Computed values

HSE06 hybrid DFT predicts that an antimony atom occupying a tin lattice site (Sb_Sn) in CaF₆Sn₂ [P-1] (site multiplicity 2, Wyckoff letter i, coordinates 0.49, 0.24, 0.13) (remark: further charges may be stable) has a (+/3-) thermodynamic transition level above the valence band edge of 3.16 eV and a (+/3-) thermodynamic transition level below the conduction band edge of 1.13 eV.
r2SCAN meta-GGA predicts that a random alloy of V0.5Nb1.5O5 [C2/c] has a formation enthalpy of -2.8 eV per atom.
r2SCAN+rVV10 with HSE06 band edges gives interstitial H in Zn2TeSe [P-4m2] a (+/-) thermodynamic transition level above the valence band edge of 1.13 eV and a (+/-) thermodynamic transition level below the conduction band edge of 0.85 eV.
r2SCAN with HSE06 band edges predicts that Mg on Pr's site in Pr4Ga2O9 [P21/c] (site 4e at 0.17 0.62 0.57) has a ZPL position for electron capture by a center of charge 0 of 3.95 eV, a Franck–Condon relaxation energy on electron trapping by the 0 charge state of 1.51 eV, a mean phonon energy of the q → q − 1 electron-capture transition with q = 0 of 50 meV, a lower bound to the Huang-Rhys S factor for electron capture at a centre in charge state 0 of 30.2, a classical electron capture barrier for charge state 0 of 0.99 eV and a vertical emission energy for radiative electron capture by the 0 state of 2.44 eV.
r2SCAN meta-GGA gives A15 PtV₃(100) [Pm-3n] (terminated by a half layer of V, with V₂Pt beneath) a displacement of surface vanadium atoms away from the middle of the slab of -0.21 Å.
r2SCAN with HSE06 band edges gives an arsenic interstitial (Asᵢ) in cubic AsB [F-43m] a (+/0) thermodynamic transition level above the valence band edge of 0.32 eV, a donor ionization energy (+/0) of 1.51 eV, an acceptor ionization energy (0/-) of 0.96 eV and a (0/-) thermodynamic transition level below the conduction band edge of 0.88 eV.
r2SCAN meta-GGA gives hexagonal Dy₂O₃(01-11) (O-terminated, with Dy beneath, from the bulk band edges) (remark: 4f levels left out) an ionisation energy of 5.8 eV.
r2SCAN meta-GGA gives Ca₈In₃(001) [P-1] (terminated by a half layer of Ca, with 3 Ca beneath) a vacuum work function of 2.6 eV.
r2SCAN meta-GGA predicts that Rh₃ScSi₇(0001) [R-3c] (terminated by a half layer of Sc, with 3 Si beneath) has a displacement of surface scandium atoms away from the middle of the slab of -0.23 Å.
r2SCAN meta-GGA gives Y at infinite dilution in Fe₂P₁₂W [Pbcn] (remark: it replaces W) an enthalpy of solution at saturation of 2.62 eV and a solute misfit volume of 24.6 Å³ per solute atom.
r2SCAN with HSE06 band edges gives a lanthanum atom occupying a calcium lattice site (La_Ca) in orthorhombic perovskite CaHfS₃ a (+/0) thermodynamic transition level above the valence band edge of 2.33 eV and a donor ionization energy (+/0) of 0.01 eV.
r2SCAN+rVV10 gives SrIn(BF4)F2 [P1] an energy above the convex hull of 127 meV atom⁻¹, an atomisation energy per atom of 4.97 eV per atom and a mass density of 3.60 g cm⁻³.
r2SCAN meta-GGA gives olivine-type GeMg₂S₄(121) (S-terminated, with 2 S beneath) a γ_surf of 0.5 J m-2.
r2SCAN meta-GGA predicts that Mo₆NbTa₂W₃(011) [Immm] (Nb-terminated, with Mo beneath and, on the other side, Mo-terminated, with W, Mo, Ta, Mo, W, Mo and Ta beneath) has a γ_avg of 3.53 J m-2 and a mean tensile surface stress τ (in-plane average) of 2.9 N/m.
r2SCAN meta-GGA predicts that Ag₄Ca₃Ge₄(114) [Immm] (Ag-terminated, with Ge beneath) has a vacuum work function of 3.8 eV.
r2SCAN+rVV10 with HSE06 band edges gives Sb on In's site in InSb2S4Cl [C2/m] (remark: further charges may be stable) a photoluminescence linewidth at 300 K for recombination of a conduction-band electron with the defect in charge state +2 of 0.45 eV.
r2SCAN with HSE06 band edges predicts that a fluorine atom occupying an oxygen lattice site (F_O) in delafossite CuInO₂ (in the growth limit that most favours this defect) has a defect formation energy with EF halfway between the VBM and CBM of 1.16 eV.
r2SCAN+rVV10 predicts that Nb₂PtSe₇ [C2/m] has a layer thickness between outermost atomic planes of 5.92 Å, a repeat distance per layer in the bulk of 6.66 Å and a nearest atom-pair distance across the interlayer gap of 3.33 Å.
r2SCAN meta-GGA gives the germanium–vacancy complex (Ge_Al–V_Al) in wurtzite AlN [P6₃mc] a (2+/+) thermodynamic transition level above the valence band edge of -0.34 eV, a (+/0) thermodynamic transition level above the valence band edge of 0.81 eV, an acceptor ionization energy (0/-) of 1.52 eV and a (-/2-) thermodynamic transition level above the valence band edge of 1.95 eV.
HSE06 hybrid DFT gives a bismuth interstitial (Biᵢ) in Bi₂MgO₄ [C2/m] a (3+/-) thermodynamic transition level above the valence band edge of 2.55 eV and a (3+/-) thermodynamic transition level below the conduction band edge of 0.68 eV.
r2SCAN meta-GGA gives Cu₂P₂Zr(10-12) [P-3m1] (P-terminated, with Cu beneath) a displacement of surface phosphorus atoms away from the middle of the slab of 0.04 Å.
r2SCAN with HSE06 band edges gives Na on Sr's site in SrSeO3 [P21/m] (in the growth that favours it most) (remark: further charges may be stable) a defect formation energy with EF halfway between the VBM and CBM of -0.19 eV.
r2SCAN meta-GGA predicts that a neutral Zr vacancy in Mn5Si3-type Zr5Si3 [P63/mcm] (site 4d at 1/3 2/3 0, Zr-rich) has a ΔEf without atomic relaxation of 3.18 eV and a total moment difference (final − initial) of 0.0 μB.
r2SCAN+rVV10 with HSE06 band edges gives a bromine atom occupying a selenium lattice site (Br_Se) in BaGa₂Se₄ [Cccm] (8l site at (0.24, 0.91, 0), under the defect's most favorable growth conditions) an energy of formation for net charge +1 with the electron chemical potential at the VBM of -0.51 eV and an energy of formation for net charge -1 with the electron chemical potential at the VBM of 4.36 eV.